Within r2SCAN molecular dynamics, one impact of a neutral 5 eV F atom on clean W(110) (incident along the normal, on a line that passes 0.87 Å from W at the top and 0.84 Å from W 2.1 Å below the top, slab at 0 K, depths below the host's highest atom, negative above it) (remark: one trajectory, not a mean) is found to have an instantaneous separation r between the projectile and its nearest neighbour at 39 fs of 2.04 Å, an instantaneous separation r between the projectile and its nearest neighbour at 46 fs of 2.25 Å, an instantaneous separation r between the projectile and its nearest neighbour at 75.8 fs of 2.30 Å, an instantaneous separation r between the projectile and its nearest neighbour at 106.2 fs of 2.25 Å, an instantaneous separation r between the projectile and its nearest neighbour at 138.7 fs of 1.83 Å and an instantaneous separation r between the projectile and its nearest neighbour at 177.8 fs of 4.09 Å.
One impact of a neutral 50 eV Ar atom on (100) face of MgO with no adsorbed species (incident along the normal, aimed at a point 0.1 Å from the middle of the widest gap between the top atoms, on a line that passes 1.40 Å from O at the top and 1.45 Å from Mg at the top, slab at 0 K, depths below the host's highest atom, negative above it) was studied in r2SCAN molecular dynamics (remark: one trajectory, not a mean), where its instantaneous separation r between the projectile and its nearest neighbour at 22.9 fs equals 1.67 Å, its instantaneous separation r between the projectile and its nearest neighbour at 30 fs equals 1.89 Å, its instantaneous separation r between the projectile and its nearest neighbour at 109.2 fs equals 2.14 Å, its instantaneous separation r between the projectile and its nearest neighbour at 213.6 fs equals 2.18 Å, its instantaneous separation r between the projectile and its nearest neighbour at 360.5 fs equals 2.37 Å and its instantaneous separation r between the projectile and its nearest neighbour at 486.5 fs equals 2.29 Å.
Within r2SCAN molecular dynamics, one impact of a neutral 15 eV Ar atom on bare Ge(100), with buckled dimers (p(2×2)) (incident along the normal, aimed at a point 0.1 Å from the highest Ge atom, on a line that passes 0.10 Å from Ge at the top and 1.87 Å from Ge 1.6 Å below the top, slab at 0 K, depths below the host's highest atom, negative above it) (remark: one trajectory, not a mean) is found to have an instantaneous separation r between the projectile and its nearest neighbour at 76.1 fs of 3.81 Å.
Within r2SCAN molecular dynamics, one impact of a neutral 25 eV Ar atom on fluorinated monoclinic HfO2(-111), with 18.3 F per nm², after adding 3.1 HF per nm² (incident along the normal, on a line that passes 1.60 Å from F 2.5 Å below the top and 0.76 Å from F 3.6 Å below the top, slab at 0 K, depths below the host's highest atom, negative above it) (remark: one trajectory, not a mean) is found to have an instantaneous separation r between the projectile and its nearest neighbour at 36.8 fs of 2.04 Å, an instantaneous separation r between the projectile and its nearest neighbour at 43 fs of 1.82 Å, an instantaneous separation r between the projectile and its nearest neighbour at 48.4 fs of 1.63 Å, an instantaneous separation r between the projectile and its nearest neighbour at 88.4 fs of 2.47 Å, an instantaneous separation r between the projectile and its nearest neighbour at 185.9 fs of 2.65 Å and an instantaneous separation r between the projectile and its nearest neighbour at 286.4 fs of 3.11 Å.
One impact of a neutral 5 eV F atom on (100) face of TiN with no adsorbed species (incident along the normal, aimed at a point 0.1 Å from the highest Ti atom, on a line that passes 0.10 Å from Ti 0.2 Å below the top and 0.10 Å from N 2.2 Å below the top, slab at 0 K, depths below the host's highest atom, negative above it) was studied in r2SCAN molecular dynamics (remark: one trajectory, not a mean), where its instantaneous separation r between the projectile and its nearest neighbour at 1 fs equals 3.09 Å, its instantaneous separation r between the projectile and its nearest neighbour at 7.9 fs equals 2.44 Å, its instantaneous separation r between the projectile and its nearest neighbour at 14.3 fs equals 1.76 Å, its instantaneous separation r between the projectile and its nearest neighbour at 20.6 fs equals 1.28 Å, its instantaneous separation r between the projectile and its nearest neighbour at 25.7 fs equals 1.63 Å and its instantaneous separation r between the projectile and its nearest neighbour at 35.4 fs equals 2.63 Å.